DFT results

HSE06 with spin-orbit coupling predicts that tetragonal AuGaTe<sub>2</sub> (I-42d, no. 122) has a band gap with spin-orbit coupling in HSE06 of 0.13 eV, a spin splitting at the valence edge in HSE06 of 2 meV, a Rashba coefficient of the valence edge in HSE06 of 0.50 eV Å, a share of the valence edge's spins on one axis in HSE06 of 51 %, an overall share of the valence edge's spins on one axis in HSE06 of 51 % and a spin splitting at the conduction edge in HSE06 of 16 meV.